Compound; Symmetry; Case; Method; Remark; Result
tetragonal intermetallic NiRu; P4/mmm, No. 123; on the lattice of NiPt; TM; -; "density of states within about 0.2 eV of the Fermi level 1.350 states/eV per atom; mean Fermi velocity 3.850 10⁵ m/s; largest spin moment on one atom 0.000 μB"
tetragonal YBaCuFeO₅; P4mm, No. 99; +2% uniaxial strain along [001]; r²SCAN; not the ground state; "density of states within about 0.2 eV of the Fermi level 0.108 states/eV per atom; spin polarisation near the Fermi level 33.95 %; largest spin moment on one atom 3.797 μB; energy relative to the unstrained cell 1.235 meV/atom; uniaxial stress, positive in tension 1.478 GPa"